Simulation summary

formula & space group & case & method & result \\
\hline
As2 Mg1 Sb2 Sr4 Zn1 & Cm & - & DFT-HSE06 & average bond length from Sb to its 2 closest atoms 2.945 Å; average bond length from As to its 2 closest atoms 2.642 Å \\
Al4 Mo1 Nb1 Pt2 & Pmm2 & neutral vacant Al site (site 4 of 4), relative to the pure elements, supercell of 32 atoms & DFT-r2SCAN & formation enthalpy 1.87 eV \\